formula & symmetry & case & method & energy measured from that of the P3m1 ordering with an unlike-pair fraction of 25% [meV atom⁻¹] \\
\hline
Cd1 S2 Zn1 & P3m1 & P3m1 site ordering, fraction of unlike pairs = 50% & Stillinger-Weber (force field) & 0.366 \\